DFT results

1. diamond cubic silicon (space group Fd-3m), complex formed by B at a substitutional site and Te at a substitutional site, total spin moment of 0 μB in the +1 charge state and 1 μB in the 0 charge state: DD-r²SCAN (remark: depends on the cell's size; such values missed their lab check) full width at half maximum of the emission band at 0 K for electron capture at charge +1 0.07 eV, full width at half maximum of the emission band at 0 K for hole capture at charge 0 0.08 eV